Simulation summary

HSE06+D3(BJ) run on AgS2 (silver sulfide) (Fmmm, No. 69), Cd dopant on an Ag site (Cd(Ag)), sublattice concentration 1/10 (remark: doubtful: it includes the strain energy of another functional's geometry) finished: substitutional energy = -0.35 eV